{"compound": "triclinic ordered Sn₀.₂₅Si₀.₇₅", "space_group": "P1", "method": "BEEF-vdW", "remark": "doubtful: it includes the strain energy of another functional's geometry", "ΔE_mix vs. P43212 Si and P43212 Sn [meV atom⁻¹]": 112.4}